DFT results

With PET-OMAD-S (machine-learned potential), we obtain for CaCuP (space group No. 194) (-3% uniaxial strain along [0001]) a minimum optical phonon frequency ω_min at the Γ point (imaginary modes negative) of 107.3 cm-1. Calculations on wurtzite GaAs (+3.6% uniaxial strain along [11-20], other dimensions held) with PET-OMAD-S (machine-learned potential) yield a minimum optical phonon frequency ω_min at the Γ point (imaginary modes negative) of 53.61 cm-1. With PET-OMat-S (machine-learned potential), we obtain for hexagonal close-packed Ru (-1.6% biaxial strain in the (10-10) plane) a minimum optical phonon frequency ω_min at the Γ point (imaginary modes negative) of 201.0 cm-1. With optB88-vdW, we obtain for a two-dimensional crystal of GeSe (on the lattice of GeS) (remark: doubtful: it relaxed to a cell whose proportions differ from the given one's by over 8%) a minimum optical phonon frequency ω_min at the Γ point (imaginary modes negative) of 59.39 cm-1. Calculations on zinc-blende CdTe (+3.6% uniaxial strain along [001], other dimensions held) with PET-OMat-S+D3(BJ) (machine-learned potential) yield a minimum optical phonon frequency ω_min at the Γ point (imaginary modes negative) of 131.4 cm-1. With PBEsol, we obtain for Ge5Si (space group No. 164) (-1% biaxial strain in the (0001) plane) a minimum optical phonon frequency ω_min at the Γ point (imaginary modes negative) of 39.24 cm-1. With MACE-MPA-0 (machine-learned potential), we obtain for ZnPbSeTe (space group No. 156) a minimum optical phonon frequency ω_min at the Γ point (imaginary modes negative) of 19.89 cm-1. With PBE, we obtain for ordered AlP0.5As0.5 (space group No. 156) (on the lattice of Ga2PAs) a minimum optical phonon frequency ω_min at the Γ point (imaginary modes negative) of 88.33 cm-1 and a relative permittivity εr (electronic contribution, averaged over directions) of 8.821.